Computed values

Task: estimate the PET-MAD (a learned potential) result for the second variant of the Σ17(410) grain boundary in iridium with chlorine atoms occupying interstice 1 and replacing the host atom at the spacious site.
Answer: average segregation energy per defect -3.08 eV and grain boundary excess volume 1.63 angstrom